Calculated properties

crystal; symmetry; system; measured; theory; remark; net magnetic moment μ [μB/atom]
LaRhBiO6; P312; -; -; OFR2; -; 0.11
CoNi2Ga; P4/mmm, tetragonal; -; -; DFT-r2SCAN; -; 0.55
SrMn2P2; P-3m1, trigonal; -; -; DFT-PBEsol; -; 0.70
L12 Ni3Fe; -; -1% [110] uniaxial strain; unstrained Ni3Fe (Cu3Au type, Pm-3m): saturation moment per atom = 1.2 μB (0 K, ordered state); DFT-HSE06; -; 1.52
CuSiO3; Pmma; -; -; r2SCAN+D3(BJ); not the ground state; 0.20
VSnPtSe6; Cm; -; -; rVV10; -; 0.15
Fe8Co3Ni; C2/m; -; -; DFT-r2SCAN; -; 2.43
CaCrOS; Cmc21, orthorhombic; -; -; HISS; -; 0.00
LiBa2TiO6; Fm-3m; on the lattice of LiBa2RuO6; -; DFT-HSE06; -; 0.30
Ba2CuNiO4; C2/m, monoclinic; biaxially strained by -1% in the (001) plane; -; PBEsol+SOC; -; 0.12
Sr2TiRuO6; Fm-3m; -; -; DFT-HSE06; -; 0.20
FeRh2In; R-3m, rhombohedral; biaxially strained by +2% in the (0001) plane; -; mBEEF; not the ground state; 0.00